* B-type Sc₂O₃, neutral V_Sc (site 1 of 3), 30-atom simulation cell, O-rich chemical potentials: r²SCAN (remark: doubtful: it includes the strain energy of another functional's geometry) ΔEf 4.12 eV
* GaAl5As6 [P3m1], In substituting for Al (site 4 of 5), 1 in 15: GGA-PBE substitutional energy 0.55 eV
* FeCu₄Al₅ [P4/mmm]: DFT-LDA N(E) within ~0.2 eV of EF 0.248 states/eV per atom
* GeSe, Sb_Se in a sheet, biaxial ε∥ = -1%, doping level 1 in 16: GGA-PBE lattice constant a 3.625 Å, height difference Δz between the highest and lowest atoms 1.987 Å, doped-site bond distance d_avg, averaged over the 3 nearest neighbours 2.689 Å, per-atom area change ΔA/A0 0.000 %